Calculated properties

unsupported 6-cation-layer (001) slab cleaved from ferroelectric o-Hf0.5Zr0.5O2 (Pca21), polar axis c, Hf and Zr in alternating planes, 1×2 cell, with 2 OH⁻ on the positive face and 2 H⁺ on the negative face, doped with 2 Dy for Hf and 1 O vacancy per 53 Å² cell, dopants in the outermost cation layer at the positive face by PBEsol on r2SCAN+rVV10 geometries (remark: not checked against measurements; includes a lasting rearrangement of the host) → solution energy per dysprosium atom from bixbyite Dy2O3, releasing monoclinic HfO2 -0.253 eV per Dy
unsupported 6-cation-layer (100) slab cleaved from ferroelectric o-HfO2 (Pca21), 1×2 surface cell, polar axis c, bare, 2 Dy on the Hf sublattice and 1 O vacancy per 51 Å² cell, defects in the middle layers by PBEsol on r2SCAN+rVV10 geometries (remark: not checked against measurements; the doped film is only metastable; includes a rearrangement of a face) → solution energy per dysprosium atom from bixbyite Dy2O3, releasing monoclinic HfO2 0.616 eV per Dy, abs. change in face-to-face E_vac offset (doped vs. undoped) 0.38 eV